DFT results

| Compound | Space group | System | Theory | Remark | Result |
|---|---|---|---|---|---|
| hydroxylated (101) face of α-cristobalite SiO<sub>2</sub> with 4.9 OH nm⁻² present as single silanols | - | band of the O-H stretch of OH bonded to Si and Zr (one mode per cell) at the reacting site after the step Zr-O-H* + Hf(NMe2)4 → Zr-O-Hf(NMe2)3* + HNMe2 (earlier: ZrCl4 binds at O-H and loses Cl as HCl, then H2O replaces the grafted group's Cl with OH, releasing HCl (three times)), simulation cell of 1.6 nm² | r2SCAN+rVV10 | such values missed their lab check in r2SCAN+rVV10; the product may have lower forms | harmonic frequency 3625 cm^-1; 0→1 transition wavenumber (Morse oscillator estimate) 3430 cm^-1; vibrational wavenumber in the harmonic approximation with hydrogen exchanged for deuterium 2640 cm^-1 |
| Ru(0001) + 1/4 ML O (hcp hollows, 2×2) | - | band of the Mo-O stretch of O bonded to Mo (one mode per cell) at the reacting site after the step MoO2Cl2 → MoO2Cl* + Cl*, simulation cell of 1.0 nm² | DFT-PBEsol | such values missed their lab check in r2SCAN+rVV10; the product may have lower forms | harmonic frequency 967 cm^-1 |
| B3 AlAs | - | C–H complex (C<sub>As</sub>–H<sub>i</sub>), charge 0, C3v symmetry, local vibrational mode: the highest of 9, mainly a stretch of C-H | DFT (r2SCAN) | - | harmonic vibrational frequency 2692 cm^-1; harmonic mode frequency ω (64-site supercell, Brillouin zone sampled at one point) 2716 cm^-1; harmonic LVM frequency ω after D-for-H substitution at the defect 1971 cm^-1; harmonic wavenumber ν̃ with the defect's carbon-12 atom replaced by carbon-13 2685 cm^-1 |
| Cu2O | Pn-3m | interstitial H, charge +1, Cs symmetry, local vibrational mode: the 2nd highest of 6 found about its light atoms, a bend or wag of H across its bond to O | DFT (r2SCAN) | the structure may be metastable in r2SCAN | harmonic vibrational frequency 883 cm^-1; harmonic LVM frequency with one ¹⁶O located 0.98 Å from the defect H replaced by ¹⁸O 880 cm^-1 |
| uncovered (110) face of molybdenum | - | loss peak (mostly the Si-H stretch of SiH bonded to three Mo) in the infrared difference spectrum (after less before, reacting groups only, field normal to the surface, 20 cm-1 line width) of the step Cl* + SiH3* → SiH3Cl (earlier: SiH3Cl dissociates at its bond to Cl), simulation cell of 1.1 nm² | r2SCAN+rVV10 | such values missed their lab check in r2SCAN+rVV10; the product may have lower forms | harmonic frequency 2196 cm^-1 |
| hydroxyl-terminated hexagonal La<sub>2</sub>O<sub>3</sub>(0001) with a surface OH density of 10.0 nm⁻² | - | band of the O-H stretch of hydrogen-bonded OH bonded to two La (one mode per cell) at the reacting site before the step O-H* + HfCl4 → O-HfCl3* + HCl, simulation cell of 1.2 nm² | rev-vdW-DF2 | such values missed their lab check in r2SCAN+rVV10; one of several forms of this termination | harmonic frequency 3532 cm^-1 |
| diamond-cubic Ge | Fd-3m | As on Ge's site next to interstitial O, at the measured lattice, charge +1, C1 symmetry, local vibrational mode: the 2nd highest of 2 | DFT (r2SCAN) | - | harmonic vibrational frequency 442 cm^-1; harmonic mode frequency ω (64-site supercell, Brillouin zone sampled at one point) 440 cm^-1; harmonic LVM frequency with the defect's ¹⁶O replaced by ¹⁸O 429 cm^-1 |
| uncovered (111) face of rhodium | - | band of the skeletal bend at CH bonded to two C and Rh (mixed with the skeletal bend at Rh bonded to two C and 9 Rh; bend of CH bonded to two C and Rh; the highest in wavenumber of 3 such; one mode per cell) at the reacting site after the step RuCp2 → Ru(C5H5)* + C5H5*, simulation cell of 1.0 nm² | r2SCAN+rVV10 | such values missed their lab check in r2SCAN+rVV10; the product may have lower forms | harmonic frequency 772 cm^-1; vibrational wavenumber in the harmonic approximation with hydrogen exchanged for deuterium 719 cm^-1 |
| MgO | Fm-3m | Sc on Mg's site next to interstitial H, charge 0, C3v symmetry, local vibrational mode: the highest of 2 | HSE06 at r2SCAN's lattice | - | harmonic vibrational frequency 1942 cm^-1 |
| zinc-blende GaP | F-43m | O on P's site next to Si on Ga's site, charge 0, Cs symmetry, local vibrational mode: the 4th highest of 6, in a phonon gap | DFT (r2SCAN) | its lab check passed, but had no case like this | harmonic vibrational frequency 293 cm^-1; harmonic LVM frequency with the defect's ¹⁶O replaced by ¹⁸O 289 cm^-1; harmonic vibrational frequency with silicon-30 substituted for the defect's silicon-28 atom 292 cm^-1 |
| pristine Si(001)(2×1) | - | band of the scissor of GeH2 bonded to two Ge (mixed with the scissor of GeH2 bonded to Ge; one mode per cell) at the reacting site after the step Ge2H6(g) → Ge2H5* + H* (at the two atoms of one dimer (bare Si and bare Ge)), simulation cell of 2.4 nm² | r2SCAN+rVV10 | the product may have lower forms | harmonic frequency 848 cm^-1; vibrational wavenumber in the harmonic approximation with hydrogen exchanged for deuterium 604 cm^-1 |
| amorphous HfO<sub>2</sub> with 6.7 OH/nm² | - | band of the Hf-O stretch of OH bonded to two Hf (one mode per cell) at the reacting site after the step O-H* + HfCl4 → O-HfCl3* + HCl, simulation cell of 1.2 nm² | DFT-PBEsol | such values missed their lab check in r2SCAN+rVV10; one small patch, and a learned potential made the glass; the product may have lower forms; less sure, as it couples to atoms that were held | harmonic frequency 534 cm^-1 |
| wurtzite ZnO | - | S–vacancy complex (S<sub>O</sub>–V<sub>Zn</sub>), charge 0, Cs symmetry, local vibrational mode: the highest of 4 found about its light atoms, mainly a stretch of O-S | RPBE at r2SCAN's lattice | its lab check passed, but had no case like this; may lie within the host's longitudinal optical band | harmonic vibrational frequency 568 cm^-1 |
| amorphous Si<sub>3</sub>N<sub>4</sub> with 4.3 NH<sub>2</sub>/nm² and 4.3 NH/nm² | - | band of the scissor of NH2 bonded to Si (mixed with the scissor of NH2 bonded to Hf and Si; 3 modes per cell) at the reacting site after the step N-H* + HfCl4 → N-HfCl3* + HCl, simulation cell of 1.2 nm² | DFT-PBEsol | such values missed their lab check in r2SCAN+rVV10; one small patch, and a learned potential made the glass; the product may have lower forms | intensity-weighted band center in the harmonic approximation 1461 cm^-1 |
| bare Al(111) | - | gain peak (mostly the antisymmetric deformation of CH3 bonded to N) in the infrared difference spectrum (after less before, reacting groups only, field normal to the surface, 20 cm-1 line width) of the step SiMe3* → SiMe2* + Me* (earlier: SiMe3(NMe2) dissociates at its bond to NMe2), 1.1 nm² cell | r2SCAN+rVV10 | such values missed their lab check in r2SCAN+rVV10; the product may have lower forms | harmonic frequency 1484 cm^-1 |
| amorphous InGaZnO<sub>4</sub> with 6.9 OH/nm² | - | band of the bend of OH bonded to Al and In (the lower in wavenumber of 2 such; one mode per cell) at the reacting site before the step O-H* + O-AlCl2* → (O)2AlCl* + HCl (earlier: AlCl3 monomer binds at O-H and loses Cl as HCl), simulation cell of 1.2 nm² | r2SCAN+rVV10 | such values missed their lab check in r2SCAN+rVV10; one small patch, and a learned potential made the glass; other bonds also changed, which the equation doesn't show | harmonic frequency 890 cm^-1 |
| hydroxylated alpha-Al<sub>2</sub>O<sub>3</sub> (0001) carrying 15.3 × 10¹⁴ bridging OH/cm² | - | band of the bend of OH bonded to two Al (mixed with the symmetric N-C stretch of CH3 bonded to N; rock of CH3 bonded to N; the higher in wavenumber of 2 such; one mode per cell) at the reacting site after the step O-H* + SiMe2(NMe2)2 → O-SiMe2(NMe2)* + HNMe2, simulation cell of 1.4 nm² | r2SCAN+rVV10 | such values missed their lab check in r2SCAN+rVV10; the product may have lower forms | harmonic frequency 1010 cm^-1 |
| 3C-SiC | - | N at an interstitial site, 3C polytype, charge -1, C1 symmetry, local vibrational mode: the highest of 2 | HSE06 at r2SCAN's lattice | - | harmonic vibrational frequency 1392 cm^-1 |
| zinc-blende GaAs | F-43m | Be on Ga's site next to O on As's site, charge 0, C3v symmetry, local vibrational mode: the highest of 3, 2-fold degenerate | HSE06 at r2SCAN's lattice | - | harmonic mode frequency ω (64-site supercell, Brillouin zone sampled at one point) 574 cm^-1 |
| wurtzite GaN | No. 186 | Fe–Li complex (Fe<sub>Ga</sub>–Li<sub>i</sub>), charge 0, Cs symmetry, local vibrational mode: the highest of 6 | PBEsol at r2SCAN's lattice | - | harmonic vibrational frequency 773 cm^-1 |
| uncovered (111) face of iridium | - | band of the rock of CH3 bonded to Si (the 3rd highest in wavenumber of 3 such; one mode per cell) at the reacting site after the step SiHMe3 → SiMe3* + H*, simulation cell of 1.0 nm² | r2SCAN+rVV10 | such values missed their lab check in r2SCAN+rVV10; the product may have lower forms | harmonic frequency 661 cm^-1; vibrational wavenumber in the harmonic approximation with hydrogen exchanged for deuterium 497 cm^-1 |
| cubic Y<sub>2</sub>O<sub>3</sub> | No. 206 | Si–Zr complex (Si<sub>Y</sub>–Zr<sub>Y</sub>), charge -1, C1 symmetry, local vibrational mode: the 2nd highest of 2 found about its light atoms, mainly a stretch of O-Si | HSE06 at r2SCAN's lattice | its lab check passed, but had no case like this | harmonic vibrational frequency 712 cm^-1 |
| uncovered (111) face of platinum | - | band of the antisymmetric Pt-O stretch of O bonded to three Pt (2 modes per cell) at the reacting site after the step MoO2Cl2 → MoOCl2* + O*, simulation cell of 1.1 nm² | r2SCAN+rVV10 | such values missed their lab check in r2SCAN+rVV10; the product may have lower forms | intensity-weighted band center in the harmonic approximation 405 cm^-1 |
| cubic Sc2O3 | Ia-3 | Zr on Sc's site next to interstitial H, charge 0, C1 symmetry, local vibrational mode: the 3rd highest of 3 | PBEsol at r2SCAN's lattice | - | harmonic mode frequency ω (80-site supercell, Brillouin zone sampled at one point) 845 cm^-1 |
| β-Ga<sub>2</sub>O<sub>3</sub> | - | N–Zn complex (N<sub>O</sub>–Zn<sub>Ga</sub>), charge +3, at a 4-fold site of Ga and a 3-fold site of O, C1 but nearly Cs symmetry, local vibrational mode: the 2nd highest of 2, an asymmetric O-N-O stretch | RPBE at r2SCAN's lattice | its lab check passed, but had no case like this; may lie within the host's longitudinal optical band | harmonic vibrational frequency 809 cm^-1 |